DFT results

Cu(001) on AlF3(11−20) (rhombohedral trifluoride structure) | r2SCAN+rVV10 with HSE06 band edges | electron barrier 1.57 eV
WO2 (100) (tugarinovite structure)–Pt (111) interface | r2SCAN+rVV10 | spacing 2.08 Å
WSi2(110)/Si(001) contact with N dopant atoms on interfacial Si sites, impurity sheet density 1.12×10¹⁴ cm⁻² | r²SCAN (remark: another sort of site lies lower; an idealized interface; this method failed its lab check) | electron barrier 0.71 eV | hole barrier 0.07 eV
Cu (interstitial) at the boundary between the Si0.5Ge0.5 layer and the underlying Ge(001), impurity sheet density 1.55×10¹⁴ cm⁻² | r²SCAN (remark: another sort of site lies lower; the alloy is an ordered stand-in) | segregation energy (from the interior of Ge) -0.39 eV | segregation energy (from the interior of Si0.5Ge0.5) 0.02 eV | partition energy (inside Si0.5Ge0.5 less inside Ge) -0.40 eV
GaAs0.5Sb0.5/AlAs0.5625Sb0.4375 on InP(110) | HSE06+SOC | electron barrier from the first layer into the second 0.336 eV | hole barrier from the first layer into the second 0.503 eV | calculated first layer's gap 0.726 eV | calculated second layer's gap 1.565 eV
Si0.03125Ge0.96875/Zn0.3125Cd0.625Mg0.0625S on GaAs(110) | HSE06+SOC (remark: this method failed a lab check: barrier for electrons) | electron barrier from the first layer into the second -0.301 eV
Sr-terminated SrHfO3 (101) (orthorhombic perovskite structure)–CoAl (110) interface | r2SCAN+rVV10 with HSE06 band edges | electron barrier 2.13 eV
orthorhombic Nb2B3 (010)/M-GdNbO4 (010) interface | r2SCAN+rVV10 | shortest distance across 2.09 Å | interface dipole 0.26 eV
Ti3Ta on amorphous Al2O3 | r2SCAN with HSE06 band edges (remark: a learned potential made the glass; doubtful) | hole barrier 4.652 eV
MoSi2 (110) (molybdenum disilicide structure)–Re (0001) interface | r2SCAN+rVV10 | work of separation 5.24 J/m² | work of adhesion (at most twice the metal's surface energy) 5.24 J/m² | contact angle 51 degrees | spacing 2.18 Å
Aea2 Si2CN4(100) on P63mc CdSe(11-20) | r2SCAN+rVV10 | work of separation 0.57 J/m² | shortest distance across 2.23 Å | interface dipole 0.30 eV
In_Si substitutional impurity at the TiN(001)∥Si(001) interface, impurity sheet density 1.35×10¹⁴ cm⁻² | HSE06 (remark: an idealized interface; the same calculation in r2SCAN failed its lab check) | electron barrier 0.81 eV | hole barrier 0.34 eV